Simulation summary

oxygen-vacancy–nitrogen complex near the interface of o-HfO2(100) grown on a-SiO2, located 0.7 Å inside the orthorhombic HfO2 layer from interface 1
functional: DFT-HSE06
remark: one site in one model; a lower state of another sort isn't counted; not checked against measurements
Eb(N) at constant q = +2 (vs. free N atom, Eb > 0 means bound): 1.99 eV
binding energy (positive if bound) relative to a free N atom (Fermi level at mid-gap of orthorhombic HfO2): 2.85 eV

an O vacancy with added N near the interface of amorphous HfO2 on amorphous InGa3Zn2O8, 1.0 Å into the amorphous HfO2 from interface 1
functional: DFT-r2SCAN
remark: one site in one model; includes a wider rearrangement of the stack; a lower structure may be missing; the defect moves or rebonds away from this site; not checked against measurements
Eb(N) at constant q = +2 (vs. free N atom, Eb > 0 means bound): 1.97 eV
binding energy of N relative to a free N atom (positive if bound), Fermi level at the VBM of amorphous InGa3Zn2O8: 6.80 eV
binding energy of N relative to a free N atom (positive if bound), Fermi level at midgap of amorphous InGa3Zn2O8: 4.23 eV

O vacancy with added N near the amorphous HfO2/amorphous In3GaZn2O8 interface, 0.5 Å into the a-In3GaZn2O8 from interface 1
functional: DFT-r2SCAN
remark: one site in one model; a lower structure may be missing; the passivant doesn't stay bonded at the defect; includes a wider rearrangement of the stack; not checked against measurements
binding energy of N relative to a free N atom (positive if bound), Fermi level at the VBM of amorphous In3GaZn2O8: 5.22 eV

O vacancy with added N near the amorphous Hf0.5Zr0.5O2/amorphous SiO2 interface, 1.2 Å into the a-Hf0.5Zr0.5O2 from interface 1
functional: HISS
remark: one site in one model; a nearby site is lower; a lower state of another sort isn't counted; a lower structure may be missing; the defect moves or rebonds away from this site; includes a wider rearrangement of the stack; its depth differs with its charge; not checked against measurements
Eb(N) at constant q = +2 (vs. free N atom, Eb > 0 means bound): 2.24 eV